{"compound": "FeTm6Sb2", "space_group": "P-62m, #189", "method": "r2SCAN+rVV10", "unscreened plasma energy of the conduction electrons [eV]": 2.01, "smallest eigenvalue of the unscreened plasma frequency tensor [eV]": 1.88, "lowest volume plasmon energy Ep [eV]": 14.74, "αs (opaque sample) [%]": 51, "fraction of daylight transmitted by a 10-nm-thick film [%]": 36, "width of the hyperbolic region [eV]": 0.00}